[r²SCAN] interstitial C at the coincidence interface of RuAl(110) with Ti-terminated TiN(111), most stable solute position, Γ = 1/1.64 atoms/nm², 13:21 interface supercell, twisted by 11.3°, TiN lattice strained 1.7% and -1.2% (remark: an idealized interface, with no sites tried inside the TiN): minimum C-Ru distance from the solute = 1.96 Å, minimum C-Al distance from the solute = 1.98 Å, minimum C-Ti distance from the solute = 2.05 Å, q_Bader of the C solute = -1.80 e, Voronoi polyhedral volume of the C solute atom = 8.6 Å3
[r2SCAN+rVV10] C at the Ru(0001)/bilayer graphene coincidence interface, most stable site, one solute atom per 0.82 nm², matched at 13:16 surface cells, rotated by 13.9°, graphene strained by -1% and -1% (remark: an idealized interface, with no sites tried inside the graphene): minimum C-Ru distance from the solute = 1.94 Å, q_Bader of the C solute = -0.85 e, on-site moment of the C solute by Hirshfeld population analysis = 0.00 μB, Voronoi polyhedral volume of the C solute atom = 8.1 Å3
[r²SCAN] interstitial C at the metastable form of the coincidence interface of RuAl(110) with O-terminated α-quartz SiO2(0001), most stable solute position, Γ = 1/1.26 atoms/nm², 10:6 interface supercell, twisted by 0°, SiO₂ lattice strained 1.1% and -1% (remark: an idealized interface, with no sites tried inside the SiO2; the partner has distorted; the clean interface may be only metastable; the host has moments that may be an artifact; the interface was relaxed in a higher electronic state): minimum C-Ru distance from the solute = 1.87 Å, minimum C-Al distance from the solute = 1.95 Å, q_Bader of the C solute = -1.13 e, Voronoi polyhedral volume of the C solute atom = 12.4 Å3